{"compound": "4H-SiC", "system": "Cu-for-Si substitution, 4H phase, -1 charge state, spin-1 state, on the Si h site, near-C_3v geometry", "method": "r2SCAN on HSE06 geometries", "remark": "not fully relaxed", "integrated spin density summed over all C sites [electrons]": 1.30, "integrated spin density summed over all Cu sites [electrons]": 0.58, "integrated spin density summed over all Si sites [electrons]": 0.12}